tetragonal ZrZnCu2Se4 (space group I-42m), +3% shear strain between [001] and [100] by DFT-r2SCAN (remark: without LO-TO splitting) => highest zone-center phonon frequency 262 cm-1
tetragonal SnZr2Zn (space group I4/mmm), on the lattice of MgZr2Sn by r²SCAN+SOC => theoretical band gap 0.00 eV
orthorhombic SnPdAg (space group Amm2), on the lattice of AgInSn by DFT-r2SCAN => theoretical band gap 0.00 eV
tetragonal InCoSc2 (space group P4/mmm), -1.5% biaxial strain in the (100) plane, other dimensions held by DFT-PBEsol => theoretical band gap 0.00 eV
monoclinic IrRb4O4 (space group C2/m) by MACE-MPA-0 (machine-learned potential) => shear modulus (Hill average) 13.57 GPa, Young's modulus (Hill average) 34.59 GPa, Poisson's ratio (Hill average) 0.274, longitudinal speed of sound in a polycrystal 2.996 km/s, transverse speed of sound in a polycrystal 1.671 km/s, elastic Debye temperature 195.6 K
cubic Ag3TiSe4 (space group P-43m) by MACE-MPA-0 (machine-learned potential) => formation energy -0.47 eV/atom
Rh2In2Sn (space group P-3m1), +3% biaxial strain in the (0001) plane, other dimensions held by DFT (LDA) => density of states within about 0.2 eV of the Fermi level 0.569 states/eV per atom
tetragonal AgCrHf (space group P4/nmm) by DFT-PBEsol => elastic constant C33 212.2 GPa, elastic constant C44 43.32 GPa, Poisson's ratio (Hill average) 0.350, longitudinal speed of sound in a polycrystal 4.264 km/s, transverse speed of sound in a polycrystal 2.046 km/s, elastic Debye temperature 270.9 K